Calculated properties

* cubic AgPdAl2 (Fm-3m): r²SCAN density of states N(E) averaged over approximately E_F ± 0.4 eV 0.194 states/eV per atom
* monoclinic hafnium dioxide (010) surface (P21/c), 10.4 Å thick layer: PBE0@PBE EA 1.2 eV [experimental value: HfO2 (phase not stated): electron affinity = 2.7 eV]
* 3C-aluminum nitride (110) surface, 7.7 Å thick layer: PET-OMAD-S (machine-learned potential) surface energy per unit area 2.4 J m⁻²
* trigonal BeZn2SSe2 (11-20) surface (P3m1), 5.7 Å thick layer: SevenNet-0 (machine-learned potential) surface energy per unit area 0.2 J m⁻²
* orthorhombic FeNiSi2 (010) surface (Pmn21), 15.9 Å thick layer: LDA (remark: doubtful: it includes the strain energy of another functional's geometry) surface energy per unit area 3.4 J m⁻²
* orthorhombic TaVO5 (100) surface (Pmn21), 9.4 Å thick layer: HSEsol EA 4.7 eV
* monoclinic GeSi2C2Sn (010) surface (Cm), 7.0 Å thick layer: GGA-PBE IP 4.7 eV
* tetragonal tungsten disilicide: LDA (VWN) density of states N(E) averaged over approximately E_F ± 0.4 eV 0.142 states/eV per atom
* rhombohedral Pb8SeS3Te4 (R-3m): r2SCAN+rVV10 m_e* 0.15 m_0
* BaHCl (barium hydride chloride), thin (100)-oriented layer, t ≈ 9 Å, outermost Ba atoms replaced with Ca: GGA-PBEsol IP 5.9 eV
* hexagonal Pb3Sn (0001) surface (P63/mmc), 11.3 Å thick layer: CHGNet 0.3.0 (machine-learned potential) surface energy per unit area 0.2 J m⁻²
* cubic zinc(II) sulfide: HSEsol calculated bandgap energy 3.1 eV [experimental value: band gap = 3.6 eV (β, 0 K)]